At the r2SCAN level, Mg2Ca7N6 [C2/m] shows an electron effective mass of 0.33 electron masses.